(001)-oriented AgZn₄ surface in Immm, 13.6 Å thin film by OFR2 (remark: doubtful: it includes the strain energy of another functional's geometry) → γ_surf 1.21 J/m2
Sr2HfSnO6 in I4/m, (100) surface, 11.4 Å film by LDA (remark: doubtful: it includes the strain energy of another functional's geometry) → γ_surf 1.52 J/m2
(100)-oriented Pt₇Ga₂Sn surface in I4/mmm, 8.1 Å thin film by PET-MAD-S 1.6 (machine-learned potential) → γ_surf 1.67 J/m2
(110)-oriented V₂In surface in I4/mmm, 11.2 Å thin film by HSE06 (remark: doubtful: it includes the strain energy of another functional's geometry) → γ_surf 2.02 J/m2
MgBeSe2 in I-42d, (110) surface, 4.0 Å film by SevenNet-l3i5+D3(BJ) (machine-learned potential) → γ_surf 0.55 J/m2
(100)-oriented Y₂Rh₂Zn surface in C2/c, 19.1 Å thin film by PET-OMat-S (machine-learned potential) → γ_surf 1.18 J/m2
(110)-oriented RuPdGa₂ surface in P4/mmm, 10.8 Å thin film by WC (remark: doubtful: it includes the strain energy of another functional's geometry) → γ_surf 1.49 J/m2
(110)-oriented TaPt₂ surface in I4/mmm, 9.5 Å thin film by r2SCAN → γ_surf 1.95 J/m2
(010)-oriented La₃NTeSe surface in P2₁/m, 4.2 Å thin film by PBEsol → γ_surf 0.76 J/m2
Ta3W2Mo2 in P-1, (001) surface, 11.9 Å film by HSE06 (remark: doubtful: it includes the strain energy of another functional's geometry) → γ_surf 3.60 J/m2
(001)-oriented Ti₅In₆ surface in Immm, 13.2 Å thin film by PET-OMat-S (machine-learned potential) → γ_surf 1.16 J/m2
(101̄0)-oriented PtNi₃ surface in R3̄m, 6.0 Å thin film by HISS (remark: doubtful: it includes the strain energy of another functional's geometry) → γ_surf 1.67 J/m2